Calculated properties

Si(111) terminated with one H per outermost Si atom, etch step (*Si)GeCl3 + Cl(g) → *Si• + GeCl4(g) (Cl• breaking the last Ge-Si back bond, from the Ge side), A = 1.15 nm² per surface cell | HSE06-D3(BJ)//r2SCAN+rVV10 (remark: this method missed its lab check on barriers; its electronic state is in doubt; semilocal DFT tends to lower or remove radicals' barriers; the saddle covers only a later part of the step; the saddle covers only part of the step) | reverse barrier (from the adsorbed products): 0.72 eV